Calculated properties

| compound | space group | case | theory | result |
|---|---|---|---|---|
| HfW2TiO8 | P2/m | +2.4% biaxial strain in the (001) plane, other dimensions held | DFT-PBEsol | calculated band-gap energy 0.00 eV |
| cubic ThNi2 | Fd-3m, #227 | - | DFT-PBEsol | compression modulus 149 GPa |
| orthorhombic ordered Mg0.5Zn0.5Se0.5Te0.5 | Pmm2, #25 | +1.5% biaxial strain in the (001) plane, other dimensions held | hybrid DFT (HSE06) | calculated minimum vertical band gap 2.169 eV |
| orthorhombic ScPb2TaO6 | Amm2, #38 | +3.6% biaxial strain in the (010) plane | hybrid DFT (HSE06) | calculated band-gap energy 3.98 eV |